Calculated properties

Ba2SnSbP (P2_1/m, no. 11) / HSE06 with spin–orbit coupling / undoped Seebeck coefficient at room temperature in the density-of-states scattering model: -403 μV K⁻¹ / undoped Seebeck coefficient at 600 K in the density-of-states scattering model: -231 μV K⁻¹ / undoped Seebeck coefficient at 900 K in the density-of-states scattering model: -173 μV K⁻¹
ZnInGaTe3S (P1) / r2SCAN and r2SCAN+rVV10 / wavenumber of the highest-lying longitudinal polar phonon: 333 cm⁻¹